WS2 (P63/mmc) was studied in LDA+SOC, where its calculated band gap equals 0.79 eV. In the lab, WS2 (P63/mmc) shows a band gap of 1.35 eV (layer-type). Within r2SCAN, rhombohedral Al10MoNb (R-3, no. 148) is found to have a formation enthalpy of -0.27 eV per atom. Within PBEsol, rhombohedral Al2Ga3InP6 (R3, no. 146) (-1% axial strain in the [1-100] direction) (remark: doubtful) is found to have an electron effective mass of 0.14 mₑ. SiSn (P3m1) was studied in r2SCAN, where its volume per atom equals 27.1 A^3/atom.